When the reaction O-Zr(C5H5)(NMe2)2* + NH3 → O-Zr(C5H5)(NH2)(NMe2)* + HNMe2 (co-reactant's ligand exchange; following O-H* + ZrCp(NMe2)3 → O-Zr(C5H5)(NMe2)2* + HNMe2; the grafted Zr is bonded to one O of the surface) on α-cristobalite SiO2(101) with 4.9 single silanols per nm² (1.63 nm² cell) is calculated with RPBE//r²SCAN+rVV10 (remark: r2SCAN+rVV10 missed its lab check on barriers; a barrierless path may exist; a higher saddle may lie on the way; a lower path may exist; other bonds change too), the reverse reaction barrier, largest minimum-to-saddle-point rise is 0.36 eV.

We ran RPBE//r²SCAN+rVV10 on the ligand transfer O* + COCl2 → O-COCl* + Cl*, which hands Cl to a top Al atom (originally bonded to 3 O) on bare (0001) surface of α-Al₂O₃ (surface area of 1.37 nm² per cell) (remark: not checked against measurements; includes a rearrangement of the surface; the barrier may be largely the molecule's release from another site) and found that its reverse activation barrier, E_a,rev is 2.53 eV.

When the etch step (*Ge)2GeBr2 + H2O(g) → (*Ge)GeBr2(OH) + *GeH (H2O breaking the Ge-Ge back bond; once the site has reacted with 1 Br2) on Ge(111) with every top Ge atom bearing a single Br (surface area of 1.25 nm² per cell) is calculated with rev-vdW-DF2//r²SCAN+rVV10 (remark: r2SCAN+rVV10 missed its lab check on barriers; a barrierless path may exist; a higher saddle may lie on the way; an adsorbed atom starts beneath the surface; includes the strain of a crowded layer; other bonds change too; the saddle covers only a later part of the step; the saddle covers only part of the step), the reverse activation barrier, E_a,rev is 0.88 eV.

When a Si dangling bond (backed by two Si and one Ge) near the interface of SiO2 on Si0.75Ge0.25(110) strained to Si (0.8 Å into the Si0.75Ge0.25 from interface 2, total charge +1, reaction: Si-H → bare Si + H in a nearby bond) is calculated with HSE06 (remark: one path at one site in one model; an end point may not be fully relaxed; the climb out of an intermediate well exceeds this barrier; more than one step, with one saddle converged; the products have a lower arrangement; this method missed its lab check), the reverse energy barrier is 0.60 eV.

When an O vacancy near the interface of GeO2 on Ge(001) (2.1 Å into the amorphous GeO2 from interface 1, total charge +1, reaction: Ge-H-Ge → Ge-Ge + H on a nearby anion) is calculated with HISS (remark: one path at one site in one model; the products have a lower arrangement; not checked against measurements), the reverse energy barrier is 2.65 eV and the energy of the final state relative to the initial state is -1.07 eV.

We ran r²SCAN+rVV10 on a threefold-coordinated Ge with two Si and one Ge neighbours and an unpaired dangling bond, near SiO₂ on relaxed Si₀.₅Ge₀.₅(001) (0.5 Å into the Si0.5Ge0.5 from interface 2, total charge 0, reaction: Ge-H + HF → Ge-F + H2) (remark: one path at one site in one model; the products have a lower arrangement; not checked against measurements) and found that its reverse energy barrier is 1.04 eV and its energy of the final state relative to the initial state is 0.42 eV.

We ran rev-vdW-DF2//r²SCAN+rVV10 on the ligand transfer O* + BBr3 → O-BBr2* + Br*, which hands Br to a top Zr atom (originally bonded to 6 O) on bare monoclinic ZrO2(-111) (1.33 nm² cell) (remark: not checked against measurements; a higher saddle may lie on the way; the ligand ends on another atom; the saddle covers only a later part of the step; the saddle covers only part of the step) and found that its reverse activation barrier, E_a,rev is 0.23 eV.

When the etch step *NH2 + *NH → *N + NH3(g) (NH3 forming from NH2 and a neighbouring NH; once the site has reacted with 3 HBr) on bare TiN(100) (1.16 nm² cell) is calculated with rev-vdW-DF2//r²SCAN+rVV10 (remark: not checked against measurements; a higher saddle may lie on the way; its electronic state is in doubt; the initial surface may have a lower form; the reference surface relaxed to a lower form; the saddle covers only a later part of the step; the saddle covers only part of the step), the reverse reaction barrier with the products still adsorbed is 1.58 eV.

When missing O atom near the interface of an Al₂SiO₅ film on GaN(0001) (2.4 Å into the amorphous Al2SiO5 from interface 1, the Ga face, (0001), of GaN against Al2SiO5, total charge +1, reaction: among the atoms of Si-H-Si, a step that breaks O-Al, O-Si, O-Al and Si-H and forms O-H, Al-O and Si-Si) is calculated with HSE06 (remark: one path at one site in one model; a more direct path may be much lower; the products have a lower arrangement; not checked against measurements), the reverse energy barrier is 1.89 eV.

We ran r²SCAN+rVV10 on a regular Si-Si bond near the interface of SiO2 on relaxed Si0.25Ge0.75(001) (0.7 Å into the Si0.25Ge0.75 from interface 2, total charge 0, reaction: Si-Si + NH3 → Si-NH2 + H-Si) (remark: one path at one site in one model; an end point may not be fully relaxed; not checked against measurements) and found that its reverse energy barrier is 2.10 eV.

When the etch step *HfBr3 + HBr(g) → *HfBr3-Br + H (on 1 O), where Br is shared with Hf and Hf (HBr splitting its H-Br bond; once the site has reacted with 3 HBr) on clean amorphous HfO₂ surface (surface area of 1.19 nm² per cell) is calculated with RPBE//r²SCAN+rVV10 (remark: not checked against measurements; a higher saddle may lie on the way; a lower path may exist; a surface atom is also pulled from its site; one patch of a glass that a learned potential made; other bonds change too; the product isn't quite the equation's; the saddle covers only a later part of the step; the saddle covers only part of the step; the saddle may be that of another motion), the reverse activation barrier, E_a,rev is 0.24 eV.

When the reaction O-H* + ZnEt2 → O-ZnEt* + C2H6 (first ligand exchange) on OH/H₂O-terminated GaN(0001) in a 3:1 ratio over all outermost Ga atoms (A = 1.05 nm² per surface cell) is calculated with r²SCAN+rVV10 (remark: this method missed its lab check on barriers; a higher saddle may lie on the way; other bonds change too; the polar slab has an unscreened field; the saddle covers only a later part of the step; the saddle covers only part of the step), the reverse activation barrier measured from the adsorbed final state is 0.23 eV.

When the etch step (*Si)Si(OH)3 + H2O(g) → *SiH + Si(OH)4(g) (H2O breaking the last Si-Si back bond; once the site has reacted with 2 H2O) on Si(110), with one H on each top Si atom (1.25 nm² cell) is calculated with RPBE//r²SCAN+rVV10 (remark: r2SCAN+rVV10 missed its lab check on barriers; may include the relief of strain in an etched pit), the E(TS) − E(adsorbed products) is 4.21 eV.

When a Si dangling bond bonded to three C atoms near the interface between nitrided SiO₂ and the polar faces of 4H-SiC (0.7 Å into the 4H-SiC from interface 1, the Si face, (0001), of 4H-SiC against nitrided SiO2, total charge 0, reaction: Si• + NH3 → Si-NH2 + H) is calculated with LC-ωPBE (remark: one path at one site in one model; the bonds that change differ from those named; not checked against measurements), the reverse energy barrier is 0.53 eV.

When an O vacancy near the interface of Al-doped HfO2/SiO2 on Si(001) (2.3 Å into the amorphous SiO2 from interface 2, the first interface of SiO2 with HfO2, total charge 0, reaction: Si-Si + H2 → Si-H + H-Si) is calculated with HSE06 (remark: one path at one site in one model; an end point may not be fully relaxed; not checked against measurements), the reverse energy barrier is 2.78 eV.

We ran rev-vdW-DF2//r²SCAN+rVV10 on the reaction SiH3* → SiH2* + H* (further dissociation; following SiH4 → SiH3* + H*; the grafted Si is bonded to one Al of the surface) on bare Al(111) (1.10 nm² cell) (remark: not checked against measurements; other bonds change too) and found that its barrier for the reverse reaction is 0.31 eV.

We ran rev-vdW-DF2//r²SCAN+rVV10 on the reaction B2H6 → H* + B2H5* (dissociative adsorption) on bare W(110) (1.13 nm² cell) (remark: r2SCAN+rVV10 missed its lab check on barriers; a higher saddle may lie on the way; a lower path may exist; other bonds change too; the saddle covers only a later part of the step; the saddle covers only part of the step) and found that its barrier for the reverse reaction is 0.74 eV.

We ran HISS on a Si-O• centre near the interface of SiO₂ on Si(001), model 3 (5.3 Å into the amorphous SiO2 from interface 1, total charge 0, reaction: O-H + H′2 → O-H′ + HH′) (remark: one path at one site in one model; the products have a lower arrangement; the same calculation in HSE06 missed its lab check) and found that its reverse energy barrier is 3.10 eV and its energy of the final state relative to the initial state is -0.08 eV.

We ran r²SCAN+rVV10 on the etch step *AsH2 + *AsH → *As + AsH3(g) (AsH3 forming from AsH2 and a neighbouring AsH; once the site has reacted with 3 HBr) on bare (110) surface of GaAs (simulation cell of 1.35 nm²) (remark: not checked against measurements; the initial surface may have a lower form; the product's form varies between like surfaces) and found that its E(TS) − E(adsorbed products) is 0.16 eV.

We ran r²SCAN+rVV10 on the etch step (*N)2(*NH)SiF + H2O(g) → (*N)2SiF(OH)···*NH2 (H2O adding across the Si-N back bond (to *NH)) on a-Si₃N₄ with 4.3 NH₂/nm² and 4.3 NH/nm² (at the Si initially bonded to F (1.61 Å) and three N (1.70, 1.78 and 1.82 Å), 1.16 nm² cell) (remark: this method missed its lab check on barriers; its edge-sharing tetrahedra may be unusually reactive; one patch of a glass that a learned potential made; one site of one small amorphous model; other bonds change too; the surface is metastable, as it has a lower form) and found that its reverse activation barrier is 4.06 eV.

When the ligand transfer F* + SiHCl(CH3)2 → H* + SiFCl(CH3)2, which hands H to a top La atom (originally bonded to 9 F) on LaF3(0001) (1.33 nm² cell) is calculated with rev-vdW-DF2//r²SCAN+rVV10 (remark: r2SCAN+rVV10 missed its lab check on barriers; a higher saddle may lie on the way; a lower path may exist; the barrier may be largely the molecule's release from another site; the saddle covers only a later part of the step; the saddle covers only part of the step), the reverse reaction barrier with the products still adsorbed is 0.17 eV.

When the •Ga≡N3 defect near the interface of SiO₂ on polar-face Al₀.₂₅Ga₀.₇₅N (0.6 Å into the Al0.25Ga0.75N from interface 1, the metal face, (0001), of Al0.25Ga0.75N against SiO2, total charge 0, reaction: among the atoms of Ga• + HF, a step that breaks F-H and forms Al-F and O-H) is calculated with LC-ωPBE (remark: one path at one site in one model; a more direct path may be much lower; an end point may not be fully relaxed; more than one step, with one saddle converged; the path dips below its end; no saddle lies above both ends; not checked against measurements), the reverse energy barrier is 1.15 eV.

We ran r²SCAN+rVV10 on the etch step *Mg + *OH + HCl(g) + H2O(g) → *Mg-Cl + H2O(g) + H2O(g) (HCl turning OH into H2O, with H2O as the proton's relay) on hydroxylated MgO(111) with 13.1 bridging OH per nm² (simulation cell of 0.91 nm²) (remark: not checked against measurements; a higher saddle may lie on the way; a lower path may exist; the saddle covers only a later part of the step; the saddle covers only part of the step; the saddle may be that of another motion) and found that its backward barrier from a reaction intermediate is 0.46 eV.